compound; case; functional; remark; result
isolated slab with 6 metal-atom layers built from bulk P21/c Hf0.5Zr0.5O2 in the (010) orientation; alternating planes of hafnium and zirconium, uptake of 3 H2O per 27 Å² cell on each face; r²SCAN+rVV10; "not checked against measurements; some molecules are loosely bound and turn easily; sensitive to the arrangement of H"; "mean bond length of O bound to 3 cations (at the face with the lower vacuum level) 2.10 Å; mean Bader charge of O bound to 3 cations (at the face with the lower vacuum level) -1.31 e; mean bond length of OH bound to 1 cation (at the face with the lower vacuum level) 2.05 Å; mean Bader charge of OH bound to 1 cation (at the face with the lower vacuum level) -0.67 e; mean bond length of OH bound to 2 cations (at the face with the lower vacuum level) 2.14 Å; mean Bader charge of OH bound to 2 cations (at the face with the lower vacuum level) -0.67 e"
non-crystalline In-Zn oxide of metal composition In:Zn = 2:1; "Zn atom (bonded to 5 O; 2.79 Å from the defect) at interstitial H (charge -1; as a hydroxyl; nearest metals In at 2.6 Å, Zn at 2.7 Å, In at 2.7 Å, In at 2.7 Å and Zn at 2.8 Å)"; HSE06 on r²SCAN geometries; "such values missed their lab check; a learned potential made the glass; it may ionize in a larger cell; metals trap two of the electrons, and in HSE06 such forms are almost never as stable as charge +1"; quadrupole coupling C_Q of ⁶⁷Zn 4.8 MHz